ωB97M-V/SMD//B3LYP-D4 run on the second transition state in the aqueous cleavage of the Si-O bond of Si(OH)3-OGa(OH)2(H2O) (a cluster model of a silicate of Ga) by water, 3 further explicit waters, in pure water, associative path; at this point: H transfer finished: Si-O Wiberg bond order (bond to the leaving group) = 0.45, intrinsic atomic orbital charge on the central Si = 1.88 e, intrinsic atomic orbital charge on the leaving O = -0.83 e